Relaxed structures from a DFT study of an N dangling bond (backed by two Si) near the interface of Si3N4 on Si(001)

They can include metastable forms and reference structures, such as a clean host or a free molecule. Learned potentials proposed many of the starting structures, and made any amorphous part.

A reaction's end (H19N72Si163, charge -1), relaxed in r2SCAN:
254
Lattice="11.5491 0 0 0 11.5491 0 0.5542 0.4135 28.1478" pbc="T T T"
N 6.866 3.525 0.038
Si 6.571 8.944 0.044
N 11.409 5.024 0.09
N 6.573 10.632 0.137
H 0.105 5.992 0.257
N 4.038 3.937 0.469
N 4.165 0.228 0.582
Si 9.72 0.458 0.794
Si 9.93 4.554 0.977
Si 9.727 8.467 0.974
Si 2.48 3.46 1.142
Si 5.64 3.797 1.215
Si 2.556 11.522 1.24
Si 2.817 7.727 1.329
Si 5.653 11.412 1.415
Si 5.214 7.836 1.547
Si 9.97 2.368 2.217
Si 2.125 5.666 2.343
Si 9.774 6.388 2.374
Si 5.884 5.809 2.508
Si 9.633 10.208 2.483
Si 5.992 1.917 2.579
Si 2.165 9.64 2.577
Si 2.267 1.809 2.706
Si 5.715 9.678 2.934
Si 8.036 2.167 3.723
Si 0.185 6.059 3.701
Si 0.2 2.151 3.789
Si 7.873 6.054 3.768
Si 0.099 9.888 3.768
Si 3.965 5.776 3.888
Si 7.825 9.853 3.952
Si 4.145 1.935 4.056
Si 3.839 9.739 4.223
Si 0.179 4.113 5.11
Si 7.925 4.084 5.114
Si 0.164 7.931 5.141
Si 0.161 0.229 5.195
Si 7.888 0.276 5.224
Si 7.849 7.891 5.239
Si 4.043 3.932 5.301
Si 3.945 7.705 5.319
Si 4 0.129 5.494
Si 9.822 4.066 6.514
Si 9.803 0.188 6.598
Si 2.058 4.038 6.563
Si 6.015 4.038 6.56
Si 5.926 7.845 6.599
Si 2.016 7.855 6.613
Si 9.804 7.867 6.551
Si 2.007 0.211 6.689
Si 6.008 0.194 6.684
Si 9.803 2.159 7.915
Si 9.803 5.957 7.932
Si 9.796 9.778 7.947
Si 2.031 2.162 7.987
Si 5.97 2.155 7.981
Si 2.046 5.94 7.957
Si 5.96 5.939 7.958
Si 2.06 9.777 7.973
Si 5.965 9.764 7.973
Si 4 2.165 9.296
Si 7.902 2.16 9.318
Si 11.676 2.163 9.347
Si 11.7 5.942 9.329
Si 4 5.967 9.284
Si 7.879 5.958 9.311
Si 4.011 9.786 9.304
Si 7.876 9.75 9.339
Si 11.706 9.76 9.345
Si 4.007 0.196 10.597
Si 7.881 0.194 10.605
Si 11.703 0.189 10.623
Si 3.988 4.082 10.68
Si 7.871 4.078 10.715
Si 11.701 4.075 10.737
Si 7.862 7.83 10.736
Si 11.712 7.831 10.731
Si 4.003 7.858 10.694
Si 5.94 0.237 11.925
Si 2.089 0.219 11.955
Si 5.905 4.099 12.042
Si 9.789 11.686 11.969
Si 2.094 4.095 12.089
Si 9.787 4.086 12.092
Si 2.098 7.845 12.105
Si 5.907 7.843 12.094
Si 9.79 7.798 12.1
Si 2.127 2.121 13.347
Si 5.871 2.143 13.315
Si 9.794 2.074 13.268
Si 2.052 9.863 13.319
Si 5.966 9.881 13.276
Si 9.787 9.768 13.351
Si 5.871 5.932 13.555
Si 9.793 5.939 13.588
Si 2.121 5.952 13.585
Si 7.844 2.048 14.533
Si 11.714 2.029 14.598
Si 4.023 10.033 14.555
Si 7.857 9.758 14.675
Si 11.695 9.786 14.718
Si 4.003 2.229 14.781
Si 7.805 5.878 14.912
Si 11.752 5.931 14.985
Si 4 5.953 15.092
Si 7.835 11.739 15.916
Si 4.115 8.239 15.963
Si 11.619 11.73 16.029
Si 3.983 0.297 16.085
Si 7.851 3.787 16.067
Si 11.7 3.796 16.103
Si 7.766 7.894 16.153
Si 11.836 7.981 16.248
Si 3.98 3.87 16.546
H 9.613 9.781 17.157
Si 9.659 0.683 17.297
Si 9.774 3.175 17.29
Si 9.743 8.291 17.325
Si 5.988 11.777 17.342
Si 2.365 8.673 17.402
Si 1.982 11.785 17.393
Si 5.893 8.575 17.466
Si 6.132 3.296 17.607
Si 1.805 3.316 17.728
N 6.028 10.193 18.149
N 6.149 1.68 18.312
N 2.118 10.244 18.254
N 1.619 1.638 18.472
N 2.784 7.418 18.546
N 5.655 7.398 18.726
H 6.399 6.707 18.796
N 9.808 4.028 18.871
N 6.657 4.377 18.927
N 1.345 4.523 18.947
H 11.6 7.176 18.918
H 6.731 10.183 18.897
N 4.042 5.07 19.446
Si 4.202 6.806 19.405
N 11.145 9.887 19.437
Si 9.898 11.137 19.41
Si 1.376 7.322 19.55
Si 9.864 8.684 19.639
H 7.521 0.396 19.727
Si 8.217 4.097 19.68
Si 11.334 4.246 19.761
Si 1.254 10.143 19.792
Si 0.772 1.353 20.044
N 8.782 10.006 20.133
N 10.656 0.855 20.226
Si 6.592 1.49 20.156
Si 5.399 4.214 20.186
Si 2.492 4.878 20.265
H 10.034 1.64 20.397
N 5.19 2.601 20.649
N 7.829 2.687 20.623
N 0.499 2.91 20.648
N 1.659 8.727 20.551
N 1.775 6.324 20.827
N 1.598 11.531 20.808
H 4.028 10.21 20.892
N 9.345 7.741 21.016
N 8.41 5.083 21.102
H 6.132 8.629 21.087
N 4.188 7.15 21.185
N 10.978 5.057 21.282
Si 2.615 7.721 21.533
N 6.006 0.527 21.609
H 6.553 5.707 21.596
Si 8.361 9.188 21.609
N 5.792 5.04 21.668
Si 9.628 6.141 21.7
N 3.11 4.346 21.81
N 6.637 9.19 21.772
N 3.991 10.35 21.903
Si 11.262 3.471 22.044
Si 8.308 3.604 21.989
Si 4.936 1.776 22.131
Si 4.314 5.671 22.202
Si 2.678 11.465 22.224
Si 5.71 10.551 22.329
N 3.204 1.558 22.366
N 9.794 2.782 22.395
H 11.614 8.759 22.489
Si 2.531 3.078 22.834
H 11.034 11.562 22.807
N 11.33 7.974 23.064
N 2.435 8.068 23.122
N 0.84 3.017 23.212
N 8.98 9.529 23.245
N 9.322 6.408 23.442
N 8.003 3.811 23.715
N 5.455 2.035 23.829
Si 9.838 8.078 23.839
N 2.111 10.831 23.811
N 10.903 11.514 23.818
N 8.233 0.936 23.877
Si 9.108 2.413 23.905
N 4.238 5.931 23.912
Si 1.126 7.421 23.935
N 6.063 10.796 24.045
N 1.375 5.777 24.083
Si 9.237 11.073 24.184
H 4.447 7.912 24.262
Si 2.684 9.241 24.32
Si 6.588 0.871 24.44
N 3.092 3.514 24.379
H 0.608 5.259 24.499
Si 8.409 5.32 24.485
Si 2.841 5.188 24.735
N 4.309 8.807 24.723
Si 11.993 2.733 24.833
Si 0.814 11.53 24.773
N 7.059 6.294 24.898
Si 5.51 5.629 25.018
N 10.286 2.502 25.076
Si 4.483 2.787 25.067
N 1.422 8.42 25.335
Si 5.562 9.756 25.317
N 1.3 1.478 25.539
N 10.114 8.387 25.569
N 5.247 4.133 25.801
N 11.957 4.078 25.895
N 8.827 10.829 25.869
N 9.125 4.876 26.025
N 6.584 0.996 26.198
N 11.908 10.704 26.15
N 3.935 1.725 26.32
Si 10.319 3.714 26.25
N 6.995 8.829 26.306
Si 11.68 9.026 26.265
Si 8.836 9.217 26.363
N 2.821 5.333 26.482
Si 6.78 7.064 26.453
N 5.203 6.514 26.575
N 4.758 10.563 26.558
Si 2.316 1.713 26.937
Si 5.045 0.628 27.004
H 4.029 10.036 27.019
Si 8.009 11.932 27.032
Si 4.447 5.059 27.069
Si 1.424 4.572 27.15
H 10.288 3.258 27.639
Si 8.591 5.074 27.686
N 7.797 6.573 27.705
Si 12.009 11.072 27.824
N 9.038 1.329 27.903
N 2.061 3.179 27.938
H 2.989 8.325 28.047
N 11.617 9.244 28.037
N 2.046 11.883 28
H 7.754 2.97 28.125
H 8.394 7.304 28.083
N 8.854 8.992 28.075

A reaction's end (H19N72Si163, charge -1), relaxed in r2SCAN:
254
Lattice="11.5491 0 0 0 11.5491 0 0.5542 0.4135 28.1478" pbc="T T T"
N 6.866 3.528 0.027
Si 6.564 8.944 0.032
N 11.403 5.024 0.096
N 6.562 10.632 0.123
H 0.111 5.987 0.274
N 4.039 3.929 0.47
N 4.16 0.22 0.576
Si 9.717 0.453 0.795
Si 9.918 4.558 0.971
Si 9.715 8.466 0.964
Si 2.48 3.454 1.144
Si 5.645 3.795 1.211
Si 2.55 11.514 1.235
Si 2.818 7.721 1.327
Si 5.65 11.409 1.41
Si 5.215 7.832 1.541
Si 9.966 2.368 2.212
Si 2.126 5.66 2.343
Si 9.767 6.388 2.372
Si 5.886 5.806 2.505
Si 9.632 10.202 2.48
Si 5.994 1.914 2.574
Si 2.166 9.634 2.576
Si 2.266 1.801 2.705
Si 5.718 9.674 2.928
Si 8.037 2.162 3.723
Si 0.182 6.055 3.698
Si 0.198 2.148 3.785
Si 7.873 6.051 3.77
Si 0.099 9.882 3.766
Si 3.967 5.772 3.886
Si 7.826 9.848 3.952
Si 4.146 1.93 4.053
Si 3.842 9.734 4.22
Si 0.181 4.109 5.109
Si 7.928 4.079 5.116
Si 0.166 7.925 5.141
Si 0.163 0.224 5.192
Si 7.893 0.27 5.225
Si 7.852 7.886 5.242
Si 4.046 3.927 5.3
Si 3.95 7.7 5.319
Si 4.005 0.123 5.493
Si 9.826 4.061 6.517
Si 9.808 0.181 6.601
Si 2.061 4.033 6.562
Si 6.019 4.032 6.561
Si 2.019 7.848 6.612
Si 5.931 7.84 6.601
Si 9.808 7.861 6.555
Si 2.011 0.205 6.686
Si 6.012 0.188 6.685
Si 9.81 2.153 7.919
Si 9.811 5.951 7.938
Si 5.977 2.149 7.982
Si 2.036 2.155 7.986
Si 2.052 5.934 7.96
Si 5.968 5.933 7.961
Si 2.064 9.77 7.972
Si 5.972 9.759 7.976
Si 9.805 9.771 7.953
Si 4.005 2.158 9.295
Si 7.909 2.153 9.321
Si 11.709 5.935 9.34
Si 4.007 5.959 9.285
Si 7.887 5.951 9.316
Si 7.885 9.744 9.344
Si 4.015 9.779 9.301
Si 11.685 2.154 9.352
Si 11.715 9.75 9.353
Si 4.012 0.187 10.593
Si 7.892 0.188 10.61
Si 11.714 0.179 10.63
Si 3.996 4.074 10.681
Si 7.881 4.07 10.721
Si 11.714 4.064 10.746
Si 7.874 7.823 10.743
Si 11.726 7.823 10.747
Si 4.013 7.853 10.693
Si 5.944 0.226 11.921
Si 2.102 0.21 11.961
Si 5.911 4.088 12.044
Si 9.8 11.682 11.977
Si 2.111 4.082 12.1
Si 9.798 4.075 12.099
Si 2.12 7.831 12.118
Si 5.914 7.837 12.096
Si 9.799 7.791 12.114
Si 5.875 2.126 13.311
Si 9.809 2.067 13.284
Si 2.073 9.854 13.326
Si 5.977 9.875 13.278
Si 2.139 2.107 13.359
Si 9.796 9.766 13.364
Si 2.14 5.936 13.603
Si 5.877 5.924 13.553
Si 9.812 5.925 13.598
Si 7.844 2.038 14.529
Si 11.731 2.048 14.615
Si 4.044 10.017 14.57
Si 7.861 9.757 14.687
Si 11.715 9.78 14.719
Si 4.022 2.198 14.793
Si 7.808 5.852 14.902
Si 11.774 5.91 15.001
Si 4.026 5.922 15.117
Si 7.847 11.743 15.937
Si 4.127 8.218 15.976
Si 11.652 11.729 16.019
Si 4.011 0.277 16.117
Si 7.866 3.765 16.063
Si 11.704 3.796 16.14
Si 7.78 7.87 16.139
Si 11.851 7.975 16.246
Si 4.01 3.804 16.582
H 9.631 9.787 17.121
Si 9.702 0.698 17.275
Si 9.751 8.3 17.305
Si 9.749 3.168 17.356
Si 2.37 8.683 17.405
Si 6.012 11.707 17.395
Si 1.996 11.793 17.401
Si 5.92 8.526 17.467
Si 6.176 3.236 17.665
Si 1.835 3.325 17.731
N 6.068 10.131 18.176
N 2.115 10.251 18.263
H 8.287 2.764 18.378
N 6.196 1.541 18.47
N 1.647 1.646 18.48
N 2.796 7.447 18.563
N 5.683 7.38 18.749
H 6.389 6.646 18.792
N 9.96 4.09 18.868
H 11.611 7.173 18.907
H 6.792 10.1 18.904
N 6.63 4.341 18.97
N 1.417 4.535 18.958
Si 4.208 6.845 19.425
N 11.135 9.892 19.446
Si 9.934 11.165 19.397
Si 8.278 3.872 19.531
N 4.056 5.122 19.471
Si 1.378 7.332 19.552
Si 9.823 8.714 19.612
Si 11.411 4.29 19.767
Si 1.248 10.153 19.796
Si 0.801 1.383 20.048
N 8.754 10.08 20.122
N 10.687 0.881 20.216
Si 6.396 1.673 20.225
Si 5.412 4.315 20.211
Si 2.52 4.902 20.281
H 10.064 1.66 20.405
N 1.642 8.739 20.56
N 7.823 2.539 20.652
N 5.113 2.72 20.731
N 0.553 2.937 20.669
N 1.778 6.34 20.832
N 1.6 11.539 20.81
H 3.993 10.232 20.887
N 8.413 4.984 20.999
N 9.292 7.75 20.974
H 6.117 8.638 21.063
N 4.184 7.195 21.204
N 10.989 5.078 21.291
N 5.961 0.548 21.512
Si 2.6 7.737 21.539
H 6.563 5.786 21.624
Si 9.57 6.103 21.629
Si 8.347 9.208 21.588
N 5.81 5.113 21.7
N 6.621 9.216 21.736
N 3.115 4.385 21.839
Si 8.305 3.578 21.947
N 3.977 10.375 21.899
Si 11.261 3.492 22.039
Si 4.886 1.799 22.166
Si 4.312 5.716 22.226
Si 2.654 11.474 22.232
Si 5.692 10.564 22.293
N 3.173 1.574 22.379
N 9.8 2.769 22.365
H 11.598 8.748 22.462
Si 2.51 3.111 22.839
H 11.029 11.571 22.797
N 11.315 7.978 23.056
N 2.418 8.078 23.126
N 0.827 3.043 23.224
N 8.964 9.534 23.223
N 9.27 6.409 23.382
N 8.002 3.806 23.682
N 5.444 2.03 23.827
Si 9.812 8.069 23.804
N 2.1 10.837 23.815
N 10.894 11.517 23.807
N 8.226 0.939 23.853
Si 9.109 2.416 23.876
N 4.221 5.952 23.934
Si 1.107 7.429 23.933
N 6.052 10.816 24.006
N 1.36 5.788 24.1
Si 9.229 11.074 24.166
H 4.43 7.912 24.264
Si 2.67 9.246 24.323
Si 6.593 0.877 24.439
N 3.083 3.526 24.387
H 0.591 5.266 24.505
Si 8.391 5.318 24.45
Si 2.827 5.201 24.75
N 4.301 8.817 24.709
Si 11.983 2.737 24.838
Si 0.797 11.534 24.772
N 7.045 6.292 24.889
Si 5.499 5.631 25.024
N 10.274 2.506 25.061
Si 4.468 2.791 25.072
N 1.409 8.427 25.335
Si 5.559 9.766 25.288
N 1.289 1.479 25.539
N 10.095 8.381 25.543
N 5.242 4.131 25.801
N 8.813 10.828 25.849
N 11.943 4.074 25.908
N 9.113 4.885 25.997
N 11.882 10.707 26.145
N 6.582 1.001 26.189
Si 10.299 3.717 26.235
N 3.927 1.724 26.319
N 6.986 8.832 26.284
Si 11.659 9.026 26.254
Si 8.824 9.214 26.343
Si 6.774 7.066 26.443
N 2.814 5.333 26.495
N 4.759 10.572 26.532
N 5.199 6.512 26.581
Si 2.306 1.71 26.938
Si 5.042 0.63 27
H 4.034 10.037 26.991
Si 8.008 11.929 27.024
Si 4.443 5.058 27.074
Si 1.415 4.568 27.159
H 10.238 3.256 27.621
Si 8.588 5.079 27.666
N 7.795 6.578 27.692
Si 12 11.066 27.821
N 9.039 1.318 27.898
N 2.057 3.174 27.941
H 2.986 8.32 28.046
N 11.604 9.238 28.026
N 2.04 11.873 27.994
H 7.755 2.972 28.114
H 8.395 7.306 28.069
N 8.846 8.996 28.058

A reaction's end (H19N72Si163, charge -1), relaxed in r2SCAN:
254
Lattice="11.5491 0 0 0 11.5491 0 0.5542 0.4135 28.1478" pbc="T T T"
N 6.865 3.531 0.037
Si 6.568 8.948 0.035
N 11.408 5.024 0.096
N 6.566 10.637 0.124
H 0.11 5.99 0.268
N 4.04 3.933 0.468
N 4.163 0.224 0.573
Si 9.719 0.459 0.793
Si 9.927 4.558 0.98
Si 9.724 8.471 0.971
Si 2.481 3.458 1.143
Si 5.641 3.798 1.216
Si 2.554 11.518 1.235
Si 2.819 7.725 1.326
Si 5.652 11.413 1.409
Si 5.215 7.836 1.542
Si 9.969 2.369 2.217
Si 2.127 5.663 2.343
Si 9.774 6.392 2.376
Si 5.886 5.81 2.508
Si 9.635 10.208 2.483
Si 5.994 1.916 2.577
Si 2.167 9.638 2.575
Si 2.269 1.804 2.704
Si 5.719 9.678 2.928
Si 8.037 2.163 3.725
Si 0.187 6.058 3.701
Si 0.202 2.148 3.788
Si 7.875 6.052 3.77
Si 0.102 9.885 3.767
Si 3.967 5.774 3.888
Si 7.827 9.85 3.951
Si 4.147 1.931 4.056
Si 3.843 9.736 4.22
Si 0.183 4.11 5.109
Si 7.929 4.081 5.115
Si 0.168 7.928 5.142
Si 0.165 0.225 5.195
Si 7.893 0.271 5.226
Si 7.853 7.888 5.24
Si 4.047 3.929 5.301
Si 3.95 7.702 5.319
Si 4.004 0.123 5.494
Si 9.828 4.061 6.516
Si 9.809 0.182 6.601
Si 2.062 4.033 6.563
Si 6.02 4.033 6.56
Si 5.931 7.841 6.599
Si 2.021 7.85 6.614
Si 9.809 7.863 6.553
Si 2.012 0.204 6.689
Si 6.012 0.188 6.685
Si 9.81 2.154 7.917
Si 9.812 5.952 7.935
Si 5.976 2.149 7.981
Si 2.036 2.156 7.986
Si 2.051 5.934 7.957
Si 5.968 5.934 7.958
Si 2.066 9.77 7.977
Si 5.971 9.758 7.976
Si 9.805 9.772 7.952
Si 4.006 2.157 9.294
Si 7.908 2.153 9.318
Si 11.709 5.936 9.337
Si 4.006 5.96 9.281
Si 7.887 5.952 9.311
Si 7.883 9.743 9.341
Si 4.017 9.778 9.307
Si 11.684 2.155 9.351
Si 11.714 9.75 9.353
Si 4.014 0.189 10.597
Si 7.89 0.187 10.605
Si 11.712 0.18 10.629
Si 3.996 4.075 10.676
Si 7.88 4.071 10.715
Si 11.713 4.066 10.743
Si 4.012 7.847 10.696
Si 7.873 7.822 10.739
Si 11.722 7.822 10.746
Si 5.947 0.227 11.923
Si 2.101 0.21 11.96
Si 5.911 4.09 12.038
Si 9.796 11.676 11.972
Si 2.111 4.086 12.094
Si 9.796 4.077 12.094
Si 2.115 7.834 12.118
Si 5.916 7.83 12.094
Si 9.794 7.789 12.111
Si 5.882 2.135 13.31
Si 9.807 2.064 13.27
Si 2.069 9.856 13.329
Si 5.976 9.868 13.271
Si 2.143 2.112 13.353
Si 9.794 9.762 13.362
Si 2.134 5.936 13.599
Si 5.881 5.917 13.555
Si 9.801 5.923 13.597
Si 7.852 2.026 14.528
Si 11.729 2.029 14.597
Si 4.045 10.026 14.564
Si 7.855 9.742 14.678
Si 11.709 9.782 14.721
Si 4.026 2.209 14.787
Si 7.807 5.844 14.919
Si 11.761 5.921 14.993
Si 4.023 5.939 15.106
Si 7.865 11.726 15.917
Si 4.115 8.233 15.975
Si 11.651 11.732 16.023
Si 4.016 0.285 16.108
Si 7.876 3.743 16.082
Si 11.71 3.788 16.11
Si 7.768 7.865 16.144
Si 11.841 7.977 16.249
Si 3.994 3.841 16.558
H 9.6 9.751 17.149
Si 9.699 0.645 17.297
Si 9.793 3.13 17.309
Si 9.741 8.263 17.314
Si 2.011 0.259 17.402
Si 2.36 8.693 17.408
Si 6.031 11.732 17.367
Si 5.904 8.542 17.463
Si 6.157 3.256 17.632
Si 1.827 3.324 17.728
N 6.088 10.154 18.165
N 2.132 10.264 18.26
N 6.229 1.602 18.423
N 1.699 1.672 18.46
N 2.775 7.437 18.549
N 5.65 7.388 18.74
H 6.385 6.688 18.814
N 9.796 4.008 18.878
N 6.644 4.369 18.933
N 1.335 4.54 18.928
H 11.599 7.157 18.916
H 6.847 10.1 18.855
N 4.013 5.097 19.447
Si 4.179 6.828 19.412
N 11.186 9.773 19.408
Si 10.038 11.111 19.376
Si 1.366 7.341 19.557
Si 9.87 8.649 19.623
Si 8.219 4.1 19.684
Si 11.336 4.223 19.76
Si 1.263 10.154 19.802
H 7.785 11.763 19.88
H 8.155 0.868 19.998
N 10.718 0.897 19.998
Si 0.748 1.36 20.003
N 8.838 10.012 20.116
Si 6.415 1.681 20.203
Si 5.369 4.288 20.185
Si 2.457 4.88 20.274
N 7.743 2.714 20.647
N 1.686 8.74 20.56
N 5.075 2.69 20.678
N 0.574 2.932 20.661
N 1.756 6.334 20.831
N 1.613 11.537 20.812
H 4 10.195 20.9
N 9.338 7.729 21.013
H 6.17 8.698 21.006
N 8.403 5.078 21.105
N 4.178 7.163 21.194
N 10.968 5.041 21.278
N 5.979 0.575 21.517
Si 2.604 7.719 21.541
H 6.534 5.757 21.609
Si 8.394 9.199 21.589
N 5.787 5.075 21.673
Si 9.631 6.131 21.699
N 6.66 9.24 21.718
N 3.093 4.373 21.826
N 4.005 10.38 21.905
Si 11.251 3.438 22.023
Si 8.298 3.609 22.002
Si 4.88 1.804 22.149
Si 4.296 5.689 22.212
Si 2.663 11.47 22.221
Si 5.717 10.577 22.286
N 3.177 1.569 22.387
N 9.774 2.77 22.381
H 11.614 8.76 22.485
Si 2.498 3.098 22.834
H 11.031 11.59 22.799
N 11.331 7.978 23.065
N 2.434 8.069 23.131
N 0.816 3.025 23.223
N 8.981 9.528 23.239
N 9.322 6.406 23.441
N 7.997 3.812 23.722
N 5.448 2.038 23.816
Si 9.837 8.077 23.835
N 2.109 10.833 23.813
N 10.901 11.524 23.81
N 8.228 0.938 23.862
Si 9.109 2.413 23.899
N 4.23 5.938 23.922
Si 1.123 7.427 23.942
N 6.064 10.82 24.004
N 1.367 5.784 24.094
H 4.451 7.92 24.246
Si 9.238 11.076 24.174
Si 2.685 9.247 24.32
Si 6.593 0.883 24.437
N 3.079 3.521 24.379
H 0.595 5.26 24.489
Si 8.406 5.324 24.486
Si 2.833 5.194 24.743
N 4.316 8.814 24.709
Si 11.981 2.734 24.841
Si 0.81 11.533 24.77
N 7.053 6.297 24.893
Si 5.506 5.631 25.02
N 10.274 2.503 25.081
Si 4.469 2.792 25.063
N 1.425 8.427 25.341
Si 5.57 9.77 25.285
N 1.294 1.479 25.54
N 10.113 8.389 25.565
N 5.243 4.132 25.796
N 11.948 4.076 25.906
N 8.823 10.834 25.858
N 9.121 4.884 26.026
N 11.896 10.709 26.146
N 6.584 1.005 26.188
N 3.93 1.727 26.315
Si 10.309 3.716 26.254
N 6.996 8.836 26.289
Si 11.678 9.03 26.265
Si 6.777 7.071 26.447
Si 8.835 9.222 26.355
N 2.819 5.333 26.489
N 4.765 10.575 26.528
N 5.203 6.512 26.577
Si 2.311 1.713 26.936
Si 5.045 0.633 26.997
H 4.041 10.037 26.985
Si 8.01 11.936 27.025
Si 4.446 5.058 27.07
Si 1.42 4.571 27.156
H 10.269 3.261 27.643
Si 8.589 5.083 27.687
N 7.795 6.582 27.701
Si 12.005 11.074 27.821
N 9.037 1.328 27.902
N 2.061 3.178 27.94
H 2.99 8.322 28.045
N 11.615 9.247 28.035
N 2.044 11.88 27.996
H 7.756 2.976 28.123
H 8.395 7.312 28.075
N 8.852 9 28.068
